## elementary step PH2* + * → PH* + H* on Ir(111)
harmonic transition-state theory on r2SCAN+rVV10//rev-vdW-DF2 results
remark: the same calculation in rev-vdW-DF2 missed its lab check on barriers
base-10 logarithm of the forward reaction rate constant in s⁻¹ at 200 °C: 11.2
base-10 logarithm of the forward reaction rate constant in s⁻¹ at 300 °C: 11.5
base-10 logarithm of the forward reaction rate constant in s⁻¹ at 400 °C: 11.7
log10 of the reverse rate coefficient in s⁻¹ per surface site at 300 °C, for unit coverages of the reacting species: 4.4